Simulation summary

compound, system, theory, electron affinity [eV]
AcAt3, "thin film exposing the (0001) face, thickness ≈ 12 Å, Br substituted for the outermost At", sX-LDA, 3.1